Computed values

[LDA on r²SCAN+rVV10 geometries] a free-standing (001) film of 6 cation layers cut from monoclinic (P21/c) HfO2, with 3 H2O taken up on each face per 26 Å² cell (remark: the same calculation in r2SCAN+rVV10 missed its lab check): surface energy (mean of both faces, relative to the crystal and free H2O at 0 K) = -1.06 J m⁻², integral adsorption energy per H2O, starting from the uncovered film (negative for exothermic uptake) = -1.673 eV
[HSE06 on r²SCAN+rVV10 geometries] Pca2_1 Hf0.5Zr0.5O2 (110) slab in vacuum (8 cation layers), polar axis c, Hf and Zr in alternate planes, with 1 × (3 O replaced by 2 N) on each face per 37 Å² cell (remark: not checked against measurements): surface energy (mean of both faces, relative to the crystal and free NH3 and H2O at 0 K) = 3.36 J m⁻², energy with respect to the bulk monoclinic (P21/c) phase and isolated NH3 and H2O molecules at 0 K = 1031.0 meV per cation, energy of the parent bulk crystal relative to the bulk monoclinic (P21/c) phase = 67.1 meV per cation, formation energy from the clean slab per 2 N substituted for 3 O (NH3 consumed, H2O released, negative if exothermic) = 4.059 eV, absolute difference in E_vac between the top and bottom surfaces = 0.37 eV, ΔIP vs. bare film (bulk VBM reference, mean of both surfaces) = -0.36 eV
[r²SCAN+rVV10] a free-standing (011) film of 8 cation layers cut from monoclinic (P21/c) ZrO2, with 2 × (O replaced by 2 F) on each face per 38 Å² cell (remark: not checked against measurements): surface energy (mean of both faces, relative to the crystal and free HF and H2O at 0 K) = -0.38 J m⁻², energy with respect to the bulk monoclinic (P21/c) phase and isolated HF and H2O molecules at 0 K = -111.6 meV per cation, formation energy of the F-substituted slab from the clean slab and HF with loss of H2O, per O replaced by 2 F (negative if favourable) = -2.579 eV, absolute difference in E_vac between the top and bottom surfaces = 0.01 eV, ΔIP vs. bare film (bulk VBM reference, mean of both surfaces) = 3.28 eV
[PBEsol on r²SCAN+rVV10 geometries] a free-standing (110) film of 4 cation layers cut from rutile (P42/mnm) SnO2, bare (remark: not checked against measurements): surface energy (mean of both faces) = 1.14 J m⁻², energy relative to bulk rutile (P42/mnm) = 381.1 meV per cation, absolute difference in E_vac between the top and bottom surfaces = 0.00 eV
[RPBE//rev-vdW-DF2] Mo3Al (1 0 0) surface (space group Pm-3n, no. 223), outer planes as cut: Mo/AlMo2/Mo/AlMo2 at depths of 0.0/1.2/2.5/3.7 Å (remark: not checked against measurements): surface energy (at mid-range chemical potentials) = 2.79 J m⁻²
[RPBE//rev-vdW-DF2] CoSi (space group P213), (301) surface, outer planes as cut: Co/Co/Co/Si at depths of 0.0/0.1/0.3/0.6 Å (remark: not checked against measurements): surface energy (at mid-range chemical potentials) = 2.38 J m⁻²
[r²SCAN+rVV10//rev-vdW-DF2] NbAl3 (2 1 3) surface (space group I4/mmm, no. 139), outer planes as cut: Nb/Al/Al/Al at depths of 0.0/0.4/0.7/1.1 Å, axes: 3.8 × 3.8 × 8.6 Å (remark: not checked against measurements): surface energy (at mid-range chemical potentials) = 2.80 J m⁻²
[HSE06 on r²SCAN+rVV10 geometries] free-standing (110) film of 7 cation layers cut from zinc blende (F-43m) GaN, hkl relative to a 4.5 Å × 4.5 Å × 4.5 Å cell, unpassivated (remark: not checked against measurements): surface energy (mean of both faces) = 1.93 J m⁻², total energy with respect to the bulk wurtzite structure (space group P63mc) = 511.6 meV per cation, energy of the crystal that it was cut from relative to the bulk wurtzite (P63mc) phase = 18.1 meV per cation, absolute difference in E_vac between the top and bottom surfaces = 0.00 eV
[one-shot HSE06 on r²SCAN+rVV10 orbitals and geometries] unsupported 8-cation-layer slab model of the (0001) surface of α-Al2O3 (corundum, R-3c), indices based on a 4.8 × 4.8 × 13.0 Å unit cell, -2% in-plane biaxial strain, no adsorbates (remark: not checked against measurements): surface energy (mean of both faces, relative to the equally strained crystal) = 2.01 J m⁻², energy relative to the bulk α (corundum, R-3c) phase without strain = 330.7 meV per cation, energy of the equally strained crystal that it was cut from relative to the bulk α (corundum, R-3c) phase without strain = 36.8 meV per cation
[optB88-vdW//rev-vdW-DF2] IrSi (space group Pnma), (102) surface, outer planes as cut: Ir/Ir/Si/Ir at depths of 0.0/0.5/1.1/1.4 Å, axes: 5.6 × 3.3 × 6.3 Å (remark: not checked against measurements): surface energy (at mid-range chemical potentials) = 2.37 J m⁻²
[RPBE on rescaled PBEsol geometries] CoSi2, (553) surface, fluorite structure, unreconstructed, terrace ending in a whole Si-Co-Si layer, vicinal to (111), third lowest-energy edge termination in PBEsol at midway chemical potentials, whose least coordinated atom is Co with 4 neighbours, with 1 fewer Si atom per period than the crystal and its terraces would have (remark: not checked against measurements): surface energy (chemical potentials midway between the pure elements' limits) = 1.65 J m⁻²
[LDA on r²SCAN+rVV10 geometries] free-standing wurtzite (P6_3mc) AlN(10-10) slab with 6 cation layers, ε_xx = ε_yy = -2%, clean slab (remark: not checked against measurements): surface energy (mean of both faces, relative to the equally strained crystal) = 2.64 J m⁻², energy relative to the bulk wurtzite (P63mc) phase without strain = 422.5 meV per cation, energy of the equally strained crystal that it was cut from relative to the bulk wurtzite (P63mc) phase without strain = 15.6 meV per cation, absolute difference in E_vac between the top and bottom surfaces = 0.00 eV
[RPBE on rescaled PBEsol geometries] NiAl (5 0 1) surface (space group Pm-3m, no. 221), Al-terminated (100) vicinal, no reconstruction, 2nd-lowest-energy step termination at mid-range μ in PBEsol, lowest CN = 6 (Al), Al step excess of +0.5 atoms per period over bulk and terrace contributions (remark: not checked against measurements; may include a rearrangement that the flat terrace's cell can't make): surface energy (chemical potentials midway between the pure elements' limits) = 2.01 J m⁻²
[LDA on r²SCAN+rVV10 geometries] (110) slab in vacuum with 10 cation layers cleaved from bulk rock-salt MgO (space group Fm-3m), 2×2 cell, with 1 × (O replaced by 2 F) on each face per 50 Å² cell (remark: not checked against measurements): surface energy (mean of both faces, relative to the crystal and free HF and H2O at 0 K) = 1.38 J m⁻², energy relative to the bulk rock salt (Fm-3m) phase and free HF and H2O at 0 K = 213.3 meV per cation, formation energy of the F-substituted slab from the clean slab and HF with loss of H2O, per O replaced by 2 F (negative if favourable) = -3.627 eV, absolute difference in E_vac between the top and bottom surfaces = 0.00 eV
[optB88-vdW//rev-vdW-DF2] HfSi (1 0 1) surface (space group Pnma, no. 62), outer planes as cut: Hf/Si/Si/Si at depths of 0.0/0.1/0.4/1.2 Å, axes: 6.9 × 3.8 × 5.2 Å (remark: not checked against measurements): surface energy (at mid-range chemical potentials) = 1.85 J m⁻²
[one-shot HSE06 on r²SCAN+rVV10 orbitals and geometries] unsupported (100) thin film of I41/amd anatase TiO2 with a thickness of 8 metal-atom layers, 2×1 cell, with 4 × (O replaced by 2 F) on each face per 72 Å² cell (remark: not checked against measurements): surface energy (mean of both faces, relative to the crystal and free HF and H2O at 0 K) = -0.56 J m⁻², formation energy of the F-substituted slab from the clean slab and HF with loss of H2O, per O replaced by 2 F (negative if favourable) = -1.406 eV, ΔIP vs. bare film (bulk VBM reference, mean of both surfaces) = 2.30 eV
[DFT (PBEsol)] TiN (space group Fm-3m, no. 225), (5 -1 1)-oriented surface, unreconstructed, vicinal to (100), second most stable step-edge termination (PBEsol, mid-range chemical potentials), lowest-coordinated atom 3-fold Ti, deficit of 0.5 N atoms per period relative to bulk plus terraces (remark: not checked against measurements): surface energy (chemical potentials midway between the pure elements' limits) = 2.42 J m⁻²
[RPBE on rescaled PBEsol geometries] NiSi2 (1 1 2) surface, fluorite structure, unreconstructed, terrace ending in a whole Si-Ni-Si layer, vicinal to (111), lowest-energy edge termination in PBEsol at midway chemical potentials, whose least coordinated atom is Si with 5 neighbours, stoichiometric (remark: not checked against measurements): surface energy = 1.12 J m⁻²
[RPBE on rescaled PBEsol geometries] Cu (space group Fm-3m), (7 5 -1) surface, unreconstructed, vicinal to (110) (remark: not checked against measurements): surface energy = 1.34 J m⁻²
[r²SCAN+rVV10 on rescaled PBEsol geometries] Ir (3 0 1) surface (space group Fm-3m, no. 225), miscut from (100), without reconstruction (remark: not checked against measurements): surface energy = 3.71 J m⁻²